Computed values

compound & space group & case & method & result \\
\hline
trigonal TiNb3O8 & #164 & - & r2SCAN+D3(BJ) & ρ 5.066 g/cm³; mean distance to the closest neighbouring atom 2.034 Å; cell parameter a 6.222 Å; lattice constant c 4.444 Å; O-site bond length averaged over the 3 nearest neighbours 2.042 Å \\
tetragonal ZrTa5Si4 & #83 & - & optPBE-vdW & V/N 16 Å³ per atom \\
orthorhombic VTiSi4 & #22 & - & vdW-DF2 & density of electronic states g(E) within roughly 0.2 eV on either side of the Fermi level 0.340 states/eV per atom \\
orthorhombic BaSr3SeTe3 & #38 & biaxial ε∥ = +1%, (010) plane & GLLB-SC & hole effective mass (harmonic mean over directions) 0.481 m₀ \\
HfZrCu2Ga2 & P-6m2 & +1% uniaxial strain along [0001] & r2SCAN & V/N 16 Å³ per atom \\
cubic Cr6GaP & #200 & - & HSEsol & V/N 11 Å³ per atom \\
tetragonal RbSiO & #139 & - & r2SCAN & ρ 2.741 g/cm³; mean distance to the closest neighbouring atom 2.044 Å; cell parameter a 4.153 Å; lattice constant c 18.20 Å; Si-site bond length averaged over the 2 nearest neighbours 2.153 Å \\
CH3F2NOS & P-1 & +1% biaxial strain in the (100) plane & HSE06+D3 & computed minimum direct band gap 7.033 eV; elastic strain energy -0.154 meV atom⁻¹; average in-plane stress (σxx + σyy)/2 (tensile > 0) 0.160 GPa \\